Task: estimate the harmonic transition-state theory on r2SCAN+rVV10//rev-vdW-DF2 result for the reaction HCOOH* → CHOH* + O* on Ru(0001) precovered with 2.9 CH2CHCH2 per nm² (1.02 nm² cell) (remark: the same calculation in rev-vdW-DF2 missed its lab check on clean surfaces' barriers).
Answer: base-10 logarithm of the forward reaction rate constant in s⁻¹ at 200 °C 5.1, base-10 logarithm of the forward reaction rate constant in s⁻¹ at 300 °C 6.3 and base-10 logarithm of the forward reaction rate constant in s⁻¹ at 400 °C 7.3

Q: What does harmonic transition-state theory on rev-vdW-DF2 give for the reaction Ir(C2H4)* → Ir* + C2H4* on Ir(100) (remark: this method missed its lab check on barriers; an earlier saddle may be higher)?
A: The base-10 logarithm of the forward reaction rate constant in s⁻¹ at 200 °C is 5.0, the base-10 logarithm of the forward reaction rate constant in s⁻¹ at 300 °C is 6.3, the base-10 logarithm of the forward reaction rate constant in s⁻¹ at 400 °C is 7.2 and the log10 of the reverse rate constant in s⁻¹ at 300 °C, per site at unit coverages is 8.9.

Task: estimate the harmonic transition-state theory on rev-vdW-DF2 result for the reaction Ni(CH3NC(CH3)NCH2)(Me-amd)* → Ni(Me-amd)* + CH3NC(CH3)NCH2* on Al-terminated NiAl(100) (Me-amd: N,N'-dimethylacetamidinate) (remark: this method missed its lab check on barriers; an earlier saddle may be higher).
Answer: base-10 logarithm of the forward reaction rate constant in s⁻¹ at 200 °C 2.7, base-10 logarithm of the forward reaction rate constant in s⁻¹ at 300 °C 4.3, base-10 logarithm of the forward reaction rate constant in s⁻¹ at 400 °C 5.5 and log10 of the reverse rate constant in s⁻¹ at 300 °C, per site at unit coverages 0.0

Q: What does harmonic transition-state theory on RPBE//rev-vdW-DF2 give for the reaction NiCp(NO)* → Ni(NO)* + (Cp)* on Ni/Si-terminated NiSi(111) precovered with 1.9 (Cp) per nm² (cell cross-section 1.54 nm^2) (remark: the surface itself rearranges; only an estimate, as no saddle converged; may be too fast, as any rise to the separated fragments isn't counted)?
A: The base-10 logarithm of the forward reaction rate constant in s⁻¹ at 200 °C is -3.2, the base-10 logarithm of the forward reaction rate constant in s⁻¹ at 300 °C is -0.4, the base-10 logarithm of the forward reaction rate constant in s⁻¹ at 400 °C is 1.5 and the log10 of the reactive sticking probability at 300 °C, assuming no blocking by the layer is -9.1.

Q: What does harmonic transition-state theory on rev-vdW-DF2 give for the elementary step *CH3 → *CH2 + *H on tetragonal-phase MoSi2(110) with mixed Mo/Si termination (remark: this method missed its lab check on barriers)?
A: The base-10 logarithm of the forward reaction rate constant in s⁻¹ at 200 °C is 8.9, the base-10 logarithm of the forward reaction rate constant in s⁻¹ at 300 °C is 9.7, the base-10 logarithm of the forward reaction rate constant in s⁻¹ at 400 °C is 10.2 and the log10 of the reverse rate constant in s⁻¹ at 300 °C, per site at unit coverages is 7.5.

Task: estimate the harmonic transition-state theory on RPBE//rev-vdW-DF2 result for the reaction Rh(EtCp)(chd)* → Rh(cyclo[C(CHCH3)CHCHCHCH])(chd)* + H* on Rh(111) precovered with 7.6 O per nm² (1.57 nm² cell, chd: 1,3-cyclohexadiene) (remark: the layer rearranges into a lower form than its reference; includes a transfer of charge that depends on the cell, and is probably overstated; the layer has a lower arrangement that the search missed; the barrier may be too high, as the path starts above the reactants' lowest state; counts from the reactant's rearranged layer; the top may be too high, as its layer is in a higher form than the reactant's; the search may have missed a lower arrangement of the layer; may be too fast, as any rise to the separated fragments isn't counted).
Answer: base-10 logarithm of the forward reaction rate constant in s⁻¹ at 200 °C -8.5, base-10 logarithm of the forward reaction rate constant in s⁻¹ at 300 °C -4.9 and base-10 logarithm of the forward reaction rate constant in s⁻¹ at 400 °C -2.4

Task: estimate the harmonic transition-state theory on RPBE//rev-vdW-DF2 result for the loss of one O atom from adsorbed MoO2F2 to the Mo(110) surface, leaving MoOF2* and O*, at an aluminum precoverage of 14.3 atoms per nm² (cell cross-section 1.12 nm^2) (remark: an adsorbed state may be short-lived; it may split as it lands; may be too fast, as any rise to the separated fragments isn't counted).
Answer: base-10 logarithm of the forward reaction rate constant in s⁻¹ at 200 °C 9.0, base-10 logarithm of the forward reaction rate constant in s⁻¹ at 300 °C 9.6 and base-10 logarithm of the forward reaction rate constant in s⁻¹ at 400 °C 10.1

Q: What does harmonic transition-state theory on optB88-vdW//rev-vdW-DF2 give for the elementary step CCCCC* → CCC* + C2* over Al/Cu-terminated CuAl2(101) (θ phase) (remark: the same calculation in rev-vdW-DF2 missed its lab check on barriers; the surface itself rearranges)?
A: The base-10 logarithm of the forward reaction rate constant in s⁻¹ at 200 °C is -3.3, the base-10 logarithm of the forward reaction rate constant in s⁻¹ at 300 °C is -0.4, the base-10 logarithm of the forward reaction rate constant in s⁻¹ at 400 °C is 1.6 and the log10 of the reverse rate constant in s⁻¹ at 300 °C, per site at unit coverages is 1.1.